Compound	Space group	System	Theory	Remark	Result
monoclinic HZO	P2$_{1}$, no. 4	Ag$_{i}$	r2SCAN, against HSE06's band edges	-	donor ionization energy 1.45 eV; acceptor level position above E$_{v}$ 4.26 eV; deepest defect level measured from the nearest band edge 1.45 eV
Zr2N2Po	P21/m	-	DFT (r2SCAN)	another defect is cheaper	formation energy of the most stable exchange antisite pair 9.94 eV
tetragonal Cd$_{2}$HgMgS$_{4}$	I$\bar{4}$2m, no. 121	-	HSEsol	-	calculated E$_{g}$^dir 2.12 eV; calculated E$_{gap}$ with SO coupling 2.11 eV; crystallographic density D$_{x}$ 4.98 g cm⁻³; energy above the lowest-energy combination of other phases 18 meV per atom
monoclinic Si$_{2}$Te$_{2}$SeS	C2, no. 5	-	r2SCAN+rVV10	-	volume per atom 29 Å3/atom
cubic SnZr$_{2}$N$_{4}$	Fd$\bar{3}$m, no. 227	-	r2SCAN+rVV10	-	shear modulus of elasticity 107 GPa; Young's modulus 273 GPa
hexagonal Bi$_{3}$Sc$_{5}$	P6$_{3}$/mcm, no. 193	-	r2SCAN+rVV10	-	crystallographic density D$_{x}$ 7.36 g cm⁻³; energy above the lowest-energy combination of other phases 19 meV per atom; atomization energy per atom 4.30 eV atom⁻¹; D(E$_{F}$) 0.61 per eV per atom
hexagonal HfTmN$_{2}$(10$\bar{1}$0)	P6$_{3}$/mmc, no. 194	-	DFT (r2SCAN)	-	surface energy γ 1.8 J m-2
monoclinic Al$_{5}$Sc$_{4}$La$_{6}$SiO$_{23}$N	C2, no. 5	-	hybrid DFT (HSE06)	-	volume per atom 13 Å3/atom
hexagonal CdNb$_{2}$Ti$_{4}$B$_{10}$O$_{2}$	P$\bar{6}$m2, no. 187	-	DFT (r2SCAN)	-	volume per atom 10 Å3/atom
trigonal SnGa$_{3}$InTa$_{12}$C$_{8}$	P3m1, no. 156	-	DFT (r2SCAN)	-	crystallographic density D$_{x}$ 13.05 g cm⁻³; energy above the lowest-energy combination of other phases 23 meV per atom; atomization energy per atom 7.40 eV atom⁻¹; D(E$_{F}$) 0.15 per eV per atom
LiLa4Zn3	I4/mmm	-	DFT (r2SCAN)	the magnetic order is undecided	largest atomic magnetic moment 0.05 μB; μ_0M_s 0.03 T; absolute value of the spin polarization at E$_{F}$ 5 %; ferromagnetic stabilization energy relative to the lowest competing magnetic order 1 meV per magnetic atom
RhPt4Cu2	R-3m	-	DFT (r2SCAN)	the magnetic order is undecided	net magnetic moment μ 0.1 μB/atom
PtGe2Te2I2Cl2	P-3m1	-	hybrid DFT (HSE06)	-	calculated E$_{g}$ 1.1 eV
tetragonal Al$_{2}$TiGe(112)	I4/mmm, no. 139	-	DFT (r2SCAN)	-	work function 4.2 eV
cubic Al$_{4}$Ag$_{27}$Ir	Pm$\bar{3}$m, no. 221	-	DFT (r2SCAN)	-	crystallographic density D$_{x}$ 9.89 g cm⁻³; energy above the lowest-energy combination of other phases 136 meV per atom; atomization energy per atom 3.06 eV atom⁻¹; D(E$_{F}$) 0.31 per eV per atom
cubic Sc$_{2}$MgO$_{4}$	Fd$\bar{3}$m, no. 227	-	G0W0 from r2SCAN	-	calculated G₀W₀ quasiparticle band gap 6.81 eV
triclinic Mo$_{12}$ZrLu$_{6}$EuO$_{48}$	P1, no. 1	-	DFT (r2SCAN)	-	formation energy from the elements -2.7 eV atom⁻¹
monoclinic PdY$_{8}$Sr$_{3}$F$_{32}$	Cm, no. 8	-	DFT (r2SCAN)	-	formation energy from the elements -4.2 eV atom⁻¹
CaTbPd2P2	P63/mmc	(0001) surface	DFT (r2SCAN)	-	surface energy γ 1.2 J m-2
CuAl3	Pmm2	no spin	DFT (r2SCAN)	-	volume per atom 15 Å3/atom
tetragonal Ga$_{2}$CuAsTe$_{2}$	I$\bar{4}$m2, no. 119	-	the study of doping limits (r2SCAN+rVV10, against HSE06's band edges)	-	n-type doping limit below the CBM 0.39 eV; p-type doping limit above the VBM -0.37 eV
orthorhombic VCuKRbSe$_{4}$	F222, no. 22	-	r2SCAN+rVV10	-	K$_{0}$ 23 GPa
trigonal Si$_{25}$C$_{23}$	P3m1, no. 156	-	DFT (r2SCAN)	-	formation energy from the elements -0.2 eV atom⁻¹
trigonal Cd$_{3}$Pm$_{2}$F$_{12}$	P$\bar{3}$, no. 147	H$_{i}$	a hydrogen-like model (on r2SCAN+rVV10's band mass)	a hydrogen-like estimate; 4f levels left out	interstitial H donor level below the CBM (HSE06) 0.10 eV; HSE06 energy separation between the deepest defect level and the nearest band edge 0.10 eV
orthorhombic MoSi$_{2}$CN$_{3}$	Pnma, no. 62	-	DFT (r2SCAN)	-	calculated E$_{g}$ 0.0 eV
La2InAlO6	P21/c	(11-2) surface	DFT (r2SCAN)	-	surface energy γ 1.2 J m-2
orthorhombic Hf$_{2}$TlS$_{4}$(001)	Pnma, no. 62	-	DFT (r2SCAN)	-	work function 3.8 eV
rhombohedral MoCa$_{3}$O$_{6}$	R$\bar{3}$, no. 148	-	DFT (PBEsol)	-	K$_{0}$ 115 GPa
ReGaSi	I4mm	-	DFT (r2SCAN)	-	crystallographic density D$_{x}$ 11.55 g cm⁻³; atomization energy per atom 5.29 eV atom⁻¹
TlSr2ScV2O10	P-1	-	hybrid DFT (HSE06)	-	calculated E$_{g}$^dir 4.66 eV
orthorhombic AuPt$_{3}$Ti$_{3}$ScGe$_{4}$	Pmm2, no. 25	He$_{i}$	DFT (r2SCAN)	-	He binding energy (one added atom) -1.03 eV; change in cell volume induced by one extra helium atom 2.9 Å³; M$_{tot}$(host cell + one He atom) − M$_{tot}$(host cell) 0.00 μB
trigonal Sn$_{7}$CsSe$_{12}$S$_{2}$	P$\bar{3}$, no. 147	-	r2SCAN+rVV10	-	crystallographic density D$_{x}$ 4.18 g cm⁻³; energy above the lowest-energy combination of other phases 37 meV per atom; atomization energy per atom 3.40 eV atom⁻¹; D(E$_{F}$) 0.23 per eV per atom